DFT results

tetragonal ordered NaAgSe₀.₂₅S₀.₂₅Te₀.₅ [I4mm, No. 107] / DFT (r2SCAN) (remark: doubtful: it includes the strain energy of another functional's geometry) / Na₂Ag₂SeTe–Na₂Ag₂STe mixing energy (P4mm endmembers as reference) 0.589 meV atom⁻¹